| formula | symmetry | method | reflectance at a wavelength of 450 nm [%] | reflectance at a wavelength of 550 nm [%] | reflectance at a wavelength of 633 nm [%] | reflectance at a wavelength of 650 nm [%] |
|---|---|---|---|---|---|---|
| Hf6NiAl2 | P-62m | r2SCAN | 52 | 53 | 52 | 52 |
| Y2Zn2Te | R-3m | r2SCAN | 32 | 28 | 35 | 38 |
| ZnCo | Pmma, #51 | r2SCAN | 53 | 58 | 62 | 62 |
| AgPt₂Sr₂ | Immm, #71 | r2SCAN | 41 | 45 | 43 | 43 |
| In₂Mg₆N | Fm-3m, #225 | r2SCAN | 65 | 57 | 59 | 57 |
| Sn₂Pt₂Sr | C2/m, #12 | r2SCAN | 37 | 56 | 58 | 58 |
| CuCaSrTe₃ | Cmcm, #63 | r2SCAN+rVV10 | 21 | 16 | 10 | 9 |
| AlAuSr | P6₃/mmc, #194 | r2SCAN | 61 | 60 | 64 | 66 |